HSE gives Bi5Ru2O12 [C2/m, #12] a computed least direct gap of 1.61 eV.

HSE predicts that NaTbZnSe3 [Cmcm, #63] (remark: 4f levels left out) has a computed band gap of 2.90 eV.

r²SCAN predicts that the RhPt3 (110) surface [I4/mmm, #139] has a work function of 5.19 eV.

HSE gives AgCu2AsTe4 [I-4, #82] a computed band gap of 0.00 eV.